Simulation summary

| Formula | Case | Theory | Remark | σ$_{n}$ (direct multiphonon, 300 K, q = +2) [cm²] |
|---|---|---|---|---|
| CdTe | substitutional Ge on the Cd site, net spin 0 μB at charge +2 and 1 μB at charge +1 | DD-r²SCAN + one-dimensional multiphonon theory with HSE06 coupling | from an extrapolated curve; other routes probably dominate; such values missed their lab check badly, and real capture can be far faster | 4.9e-19 |